First-principles data

* rhombohedral barium titanium oxide, rhodium atom occupying a titanium lattice site: DD-RSH-CAM shortest Rh–O bond length, q = +3 1.84 angstrom, off-centre displacement of the Rh atom at charge +3 0.20 angstrom, shortest Rh–O bond length, q = +1 1.83 angstrom, off-centre displacement of the Rh atom at charge +1 0.17 angstrom, shortest Rh–O bond length, q = 0 1.91 angstrom, off-centre displacement of the Rh atom at charge 0 0.16 angstrom
* hafnium zirconate (HfZrO₄) [P1̄], rhodium atom occupying a zirconium lattice site, ordered alloy: r2SCAN (remark: this charge state isn't settled) shortest Rh–O bond length, q = +4 1.88 angstrom, off-centre displacement of the Rh atom at charge +4 0.45 angstrom
* tungstic oxide (WO₃) [P2₁/c], rhodium atom occupying a tungsten lattice site: HSE06 shortest Rh–O bond length, q = +3 1.77 angstrom, off-centre displacement of the Rh atom at charge +3 0.23 angstrom, shortest Rh–O bond length, q = +1 1.75 angstrom, off-centre displacement of the Rh atom at charge +1 0.22 angstrom, shortest Rh–O bond length, q = 0 1.75 angstrom, off-centre displacement of the Rh atom at charge 0 0.21 angstrom